Computed values

## 10-micrometer layer of the 2H polytype of AlGa3N4 with 1 × 10¹⁶ dopant atoms/cm³
PBE bands corrected to HSE06 with PBE electron-phonon scattering, in an energy-diffusion equation results
field at which electrons ionise 10⁴ times per cm: 4.67 MV/cm

## 20 µm thick 2H-BAs layer with a doping concentration of 3.7 × 10¹⁵ cm⁻³
PBE bands corrected to HSE06 with PBE electron-phonon scattering, in an energy-diffusion equation results
field at which electrons ionise 10⁴ times per cm: 1.00 MV/cm

## 3C-AlGaN2 (40 µm thick, doping 2e15 cm⁻³)
PBE bands corrected to HSE06 with PBE electron-phonon scattering, in an energy-diffusion equation results
field at which electrons ionise 10⁴ times per cm: 3.75 MV/cm

## 3C-AlGa3N4 (20 µm thick, doping 9e15 cm⁻³)
PBE bands corrected to HSE06 with PBE electron-phonon scattering, in an energy-diffusion equation results
field at which electrons ionise 10⁴ times per cm: 3.56 MV/cm